First-principles data

| compound | space group | theory | result |
|---|---|---|---|
| wurtzite MgO | P63mc | r²SCAN | maximum thickness-extensional electromechanical coupling k_t² 34.9 %; maximum longitudinal piezoelectric coefficient d33 43.6 pC/N; maximum longitudinal piezoelectric constant e33 1.97 C/m2; maximum effective transverse piezoelectric coefficient e31,f 2.35 C/m2; largest g33 over all crystal orientations 257.7 mV m/N; maximum energy harvesting figure of merit e31,f²/ε 59.7 GPa |
| LiMgN4ScW | Pc | r²SCAN | maximum thickness-extensional electromechanical coupling k_t² 27.1 %; maximum longitudinal piezoelectric coefficient d33 29.8 pC/N; maximum longitudinal piezoelectric constant e33 2.72 C/m2; maximum effective transverse piezoelectric coefficient e31,f 1.69 C/m2; largest g33 over all crystal orientations 131.8 mV m/N; maximum energy harvesting figure of merit e31,f²/ε 23.0 GPa |
| CsNa2Be6(BO3)5 | C2 | r²SCAN | maximum thickness-extensional electromechanical coupling k_t² 0.1 %; maximum longitudinal piezoelectric constant e33 0.09 C/m2; hydrostatic piezoelectric charge coefficient 0.3 pC/N; minimum principal converse piezoelectric coefficient d with the field along the polar axis 0.0 pC/N |
| CaMgMn2O4 | Pc | r2SCAN, with HSE06's ε∞ | maximum thickness-extensional electromechanical coupling k_t² 16.9 %; largest g33 over all crystal orientations 232.1 mV m/N; maximum energy harvesting figure of merit e31,f²/ε 29.6 GPa; max. thickness-shear k² 31.8 % |
| AlNaS3Zn | Cc | r²SCAN | maximum thickness-extensional electromechanical coupling k_t² 4.7 %; maximum longitudinal piezoelectric coefficient d33 10.2 pC/N; maximum longitudinal piezoelectric constant e33 0.53 C/m2; maximum effective transverse piezoelectric coefficient e31,f 0.47 C/m2; largest g33 over all crystal orientations 132.6 mV m/N; maximum energy harvesting figure of merit e31,f²/ε 3.0 GPa |
| C5Si2 | Pna21 | r²SCAN | maximum thickness-extensional electromechanical coupling k_t² 7.7 %; maximum longitudinal piezoelectric coefficient d33 18.4 pC/N; maximum longitudinal piezoelectric constant e33 0.54 C/m2; maximum effective transverse piezoelectric coefficient e31,f 0.51 C/m2; largest g33 over all crystal orientations 220.1 mV m/N; maximum energy harvesting figure of merit e31,f²/ε 3.2 GPa |
| NNaSn | P63mc | r2SCAN+rVV10 | maximum thickness-extensional electromechanical coupling k_t² 4.1 %; maximum longitudinal piezoelectric coefficient d33 39.7 pC/N; maximum longitudinal piezoelectric constant e33 0.57 C/m2; maximum effective transverse piezoelectric coefficient e31,f 1.23 C/m2; largest g33 over all crystal orientations 285.9 mV m/N; maximum energy harvesting figure of merit e31,f²/ε 10.2 GPa |
| K3S3SeTa | R3c | r2SCAN+rVV10 | maximum thickness-extensional electromechanical coupling k_t² 10.4 %; maximum longitudinal piezoelectric constant e33 0.41 C/m2; maximum effective transverse piezoelectric coefficient e31,f 0.45 C/m2; maximum energy harvesting figure of merit e31,f²/ε 2.9 GPa; hydrostatic piezoelectric charge coefficient 1.4 pC/N; max. thickness-shear k² 17.8 % |
| Li5NaS3Se3Zn3 | P31m | r²SCAN | maximum thickness-extensional electromechanical coupling k_t² 11.8 %; maximum longitudinal piezoelectric coefficient d33 24.0 pC/N; maximum longitudinal piezoelectric constant e33 0.77 C/m2; maximum effective transverse piezoelectric coefficient e31,f 0.40 C/m2; largest g33 over all crystal orientations 210.2 mV m/N; maximum energy harvesting figure of merit e31,f²/ε 1.5 GPa |
| K2NaPO4 | Pnma | a symmetry test for piezoelectricity | maximum thickness-extensional electromechanical coupling k_t² 0.0 %; maximum longitudinal piezoelectric coefficient d33 0.0 pC/N; unsigned longitudinal piezoelectric modulus d in the c direction 0.0 pC/N; maximum longitudinal piezoelectric constant e33 0.00 C/m2; maximum effective transverse piezoelectric coefficient e31,f 0.00 C/m2; largest g33 over all crystal orientations 0.0 mV m/N |
| Li7NaS4Se4Zn4 | P3m1 | r²SCAN | maximum thickness-extensional electromechanical coupling k_t² 11.8 %; maximum longitudinal piezoelectric constant e33 0.77 C/m2; maximum effective transverse piezoelectric coefficient e31,f 0.68 C/m2; largest g33 over all crystal orientations 270.6 mV m/N; hydrostatic piezoelectric charge coefficient 13.7 pC/N; minimum principal converse piezoelectric coefficient d with the field along the polar axis -0.5 pC/N |
| LiCl | P63mc | r²SCAN | maximum thickness-extensional electromechanical coupling k_t² 8.2 %; maximum longitudinal piezoelectric coefficient d33 18.3 pC/N; maximum longitudinal piezoelectric constant e33 0.38 C/m2; maximum effective transverse piezoelectric coefficient e31,f 0.36 C/m2; largest g33 over all crystal orientations 354.9 mV m/N; maximum energy harvesting figure of merit e31,f²/ε 2.9 GPa |